Calculated properties

r2SCAN+rVV10 gives Pm-3n Nb3Sn(111) on R-3m Sb2Te3(0001) (remark: this method failed a lab check: work of separation) an ideal work of separation of 2.61 J m⁻².

a dielectric-dependent hybrid+SOC gives the interface of β-Al0.5In0.25Ga1.25O3 with β-(AlxGa1−x)2O3 (x = 0.375) on β-Al0.75Ga1.25O3(001) a conduction band step from β-Al0.5In0.25Ga1.25O3 to β-Al0.75Ga1.25O3 of 0.512 eV, a calculated band gap of β-Al0.5In0.25Ga1.25O3 of 5.264 eV and a calculated band gap of β-Al0.75Ga1.25O3 of 5.937 eV.

DFT (r2SCAN) gives InAlAs2(110) with a Hf3Ge2 overlayer an interfacial energy γ of 1.08 J m⁻².

r2SCAN with HSE06 band edges gives GaP(110) with a Zr5Ge3 overlayer (remark: this method failed its lab check) an electron injection barrier of 0.77 eV and a hole injection barrier of 1.47 eV.

r2SCAN+rVV10 with HSE06 band edges predicts that a film of Ba3As2O8(0001) on ScAlN2(100) [wurtzite (11-20)] has a valence band step from ScAlN2 to Ba3As2O8 of -4.00 eV and a conduction band step from ScAlN2 to Ba3As2O8 of -1.94 eV.

r2SCAN with HSE06 band edges predicts that c-BN(110) with a VIr3 overlayer (remark: this method failed its lab check) has an electron injection barrier of 3.27 eV and a hole injection barrier of 2.51 eV.

r2SCAN+rVV10 with HSE06 band edges gives a film of InAs(110) on PbTi3O7(100) a valence band step from PbTi3O7 to InAs of 1.58 eV and a conduction band step from PbTi3O7 to InAs of -1.41 eV.

r2SCAN+rVV10 gives BiPO4(10-10) on top of Ca4Sb2O(001) a shortest interatomic distance across the interface of 2.13 Å.

r2SCAN+rVV10 with HSE06 band edges gives Au(111) on V2O5(001) an electron injection barrier of 0.54 eV.

DFT (r2SCAN) predicts that the a-ZrO2/largely disordered Sc3Nb interface, with 7 interfacial O atoms per nm² (remark: a learned potential made the glass) has a Φm,vac (separated metal slab) of 3.321 eV.

r2SCAN+rVV10 predicts that β-W(100) on top of MgCN2(01-12) (remark: this method failed a lab check: work of separation) has an ideal work of separation of 1.44 J m⁻².

r2SCAN+rVV10 predicts that Na(110) on LaAlO3(10−14) (rhombohedral perovskite structure) (remark: this method failed a lab check: a work of adhesion's change between two substrates) has an ideal work of separation of 0.58 J m⁻², a min(W_sep, 2γ_metal) of 0.53 J m⁻² and a Young's contact angle of 0 °.

r2SCAN+rVV10 with HSE06 band edges predicts that 1L MoSe2 on a Ta(110) electrode (remark: this method failed a lab check: a barrier's change between two contacts, against spectra) has an electron injection barrier of 0.833 eV and a hole injection barrier of 0.972 eV.

r2SCAN+rVV10 gives monolayer Bi2Se3 on NiAl(110) (remark: the sheet didn't stay whole) a Wad (unrelaxed) of 1.722 J m⁻², an equilibrium interlayer distance deq of 2.124 Å, a contact work function of 4.909 eV and a vacuum-level shift ΔE_vac upon sheet adsorption of -0.138 eV.

HSE06+SOC gives the interface of CdSe with CdS1−xTex (x = 0.625) on GaSb(001) a conduction band step from CdSe to CdS0.375Te0.625 of 0.330 eV, a valence band step from CdS0.375Te0.625 to CdSe of -0.606 eV, a calculated band gap of CdSe of 1.388 eV and a calculated band gap of CdS0.375Te0.625 of 1.112 eV.

a dielectric-dependent hybrid+SOC gives the interface of SrSnxTi1−xO3 (x = 0.25) with KTaO3 on KTaO3(001) a valence band step from KTaO3 to SrSn0.25Ti0.75O3 of 0.150 eV, a calculated band gap of SrSn0.25Ti0.75O3 of 3.736 eV and a calculated band gap of KTaO3 of 3.775 eV.

r2SCAN+rVV10 predicts that Cu(111) on TiSi(001) has an interlayer distance at the interface of 1.81 Å.

HSE06+SOC gives the interface of Zn0.9375Cd0.0625S0.375Te0.625 with AlAs1−xSbx (x = 0.3125) on InP(110) a valence band step from AlAs0.6875Sb0.3125 to Zn0.9375Cd0.0625S0.375Te0.625 of -0.367 eV, a calculated band gap of Zn0.9375Cd0.0625S0.375Te0.625 of 1.760 eV and a calculated band gap of AlAs0.6875Sb0.3125 of 1.586 eV.

r2SCAN with HSE06's opening gives the amorphous-SiO2/mostly crystalline HfO2 interface with an oxide layer of Sr and V in a 75:25 ratio (remark: a learned potential made the glass) a calculated slab Eg of 3.535 eV.

r2SCAN with hybrid band edges predicts that the a-Ga0.6Ti0.4O1.7/1L WSe2 interface (remark: a learned potential made the glass; this method failed its lab check) has a conduction band discontinuity (Ga0.6Ti0.4O1.7 relative to WSe2) of 0.249 eV and a valence band discontinuity (hole barrier) of 3.554 eV.

DFT (r2SCAN) gives the a-Si0.6Zr0.4O1.22N0.52/4H-SiC interface (remark: a learned potential made the glass) a mass density of the insulator of 3.607 g/cm^3 and a relative permittivity of the insulating film at optical frequencies of 3.615.

r2SCAN with HSE06 band edges gives Si(001) with a Ba overlayer an electron injection barrier of 0.07 eV and a hole injection barrier of 1.05 eV.

r2SCAN+rVV10 with HSE06 band edges gives a film of GdScO3(001) on cubic La2O3(110) (remark: 4f levels left out) a valence band step from La2O3 to GdScO3 of -0.21 eV and a conduction band step from La2O3 to GdScO3 of 1.16 eV.

r2SCAN+rVV10 with HSE06 band edges predicts that a film of cubic GeTe(100) on hexagonal BN(0001) has a valence band step from BN to GeTe of 2.55 eV and a conduction band step from BN to GeTe of -2.69 eV.

a dielectric-dependent hybrid+SOC gives the interface of β-Al0.75In0.5Ga0.75O3 with β-(InxGa1−x)2O3 (x = 0.25) on β-Al0.75In0.5Ga0.75O3(010) a conduction band step from β-Al0.75In0.5Ga0.75O3 to β-In0.5Ga1.5O3 of -0.477 eV, a calculated band gap of β-Al0.75In0.5Ga0.75O3 of 4.952 eV and a calculated band gap of β-In0.5Ga1.5O3 of 4.446 eV.

r2SCAN with HSE06 band edges gives PdSb on Si(110) (remark: this method failed its lab check) an electron injection barrier of 0.73 eV and a hole injection barrier of 0.39 eV.

r2SCAN+rVV10 gives BiInO3(110) on top of MgS(100) an ideal work of separation of 0.78 J m⁻², a shortest interatomic distance across the interface of 1.98 Å and a potential step due to the interface dipole of -0.76 eV.

r2SCAN with HSE06 band edges predicts that the a-HfSiO4/MoZn interface (remark: a learned potential made the glass; doubtful) has a hole injection barrier of 4.607 eV.

r2SCAN+rVV10 predicts that NiS(11-20) on top of CaCd2As2(0001) has a shortest interatomic distance across the interface of 2.49 Å and a potential step due to the interface dipole of 1.48 eV.

r2SCAN+rVV10 with HSE06 band edges predicts that a film of InP(110) on InAs(110), coincidence cell 2 (remark: this method missed its lab check) has a valence band step from InAs to InP of -0.46 eV and a conduction band step from InAs to InP of 0.63 eV. In experiments on the interface of InP with InAs, the conduction band offset is 0.5 eV (InP's edge is the higher).

DFT (r2SCAN) predicts that crystalline NiOs on amorphous ZrO2 with 2 O/nm² between them (remark: a learned potential made the glass) has a Φm,vac (separated metal slab) of 5.657 eV and a W_sep (unrelaxed) of 1.875 J m⁻².

r2SCAN+rVV10 predicts that Cmcm LaRh(010) on Fm-3m PaN(100) has an ideal work of separation of 1.60 J m⁻², a shortest interatomic distance across the interface of 2.03 Å and a Φ(LaRh) − Φ(PaN) of 0.04 eV.